Calculated properties

KSbTe2 in R-3m, no. 166 by r2SCANh → calculated smallest direct gap 1.810 eV
K3AlP2 in Ibam, no. 72, +2.4% (001) biaxial strain, out-of-plane dimension fixed by DFT (r2SCAN) → mean distance to the nearest neighbour 2.825 Å, shortest distance from K to its first shell of neighbours 3.192 Å, longest distance from K to its first shell of neighbours 3.921 Å
Ir4P4TeS3 in R3, no. 146 by PET-OMat-S (machine-learned potential) → transverse speed of sound in a polycrystal 3.494 km/s, elastic Debye temperature 454.3 K
Pd2Ag2Al in I4/mmm, no. 139, applied [100]–[001] shear of +3% by DFT (r2SCAN) → density of states within about 0.2 eV of the Fermi level 0.251 states/eV per atom, energy relative to the unstrained cell 2.595 meV/atom, shear stress 1.832 GPa
Pb3HgTe4 in C2/m by GFN1-xTB (tight binding) (remark: without LO-TO splitting) → top optical phonon 157 cm⁻¹
MgCdCu2 in Fm-3m, no. 225 by TPSS → density of states within about 0.2 eV of the Fermi level 0.277 states/eV per atom, mean Fermi velocity 12.31 10⁵ m/s
PO2 in C2, no. 5 by vdW-DF-cx (remark: doubtful: it relaxed to a cell whose proportions differ from the given one's by over 8%) → calculated smallest direct gap 2.659 eV
KLiCdO2 in P3m1, no. 156 by MS-PBEl → volume 15.2 Å³ per atom